First-principles data

Within r2SCAN + Kubo-Greenwood on PBEsol geometries, randomly placed interstitial O atoms in CoAl (Pm-3m) (6.1 per 100 lattice sites, begun with parallel moments, atoms at rest, averaged over directions) (remark: not checked against measurements; some moments ended antiparallel, which may not be the lowest order; the interstitials may not be on their most stable site; another site could change it twofold or more; not fully relaxed; this functional tends to overestimate metals' moments) is found to have a residual resistivity of one spin channel alone (spin parallel to the starting moments) of 280 μΩ cm and a residual resistivity of one spin channel alone (spin antiparallel to the starting moments) of 280 μΩ cm.